Simulation summary

| Formula | Symmetry | Case | Method | Adsorption energy of H by a learned potential, on a structure that it relaxed and DFT didn't [eV] |
|---|---|---|---|---|
| RuBaP2O7 | P21/c | (001) slab | learned potential, on a structure that it relaxed and DFT didn't | -0.79 |